Computed values

CoAgSrF$_6$ [P4$_2$nm]
functional: r²SCAN+U
average volume of silver atoms by Bader partitioning: 20.3 Å3
average volume of strontium atoms by Bader partitioning: 17.6 Å3
average volume of cobalt atoms by Bader partitioning: 7.3 Å3
average volume of fluorine atoms by Bader partitioning: 15.7 Å3

GaZnLaSr [F$\bar{4}$3m]
functional: r²SCAN
average volume of strontium atoms by Bader partitioning: 20.0 Å3
average volume of lanthanum atoms by Bader partitioning: 26.8 Å3
average volume of zinc atoms by Bader partitioning: 29.6 Å3
average volume of gallium atoms by Bader partitioning: 34.9 Å3